First-principles data

gas-phase dissociative electron attachment e⁻ + SiF3(Me-amd) → SiF3 + Me-amd⁻, Me-amd: N,N'-dimethylacetamidinato
functional: B2GP-PLYP-D3(BJ)//ωB97X-D3(BJ)
remark: not checked against measurements
thermochemical reaction threshold ΔE(0 K): 3.00 eV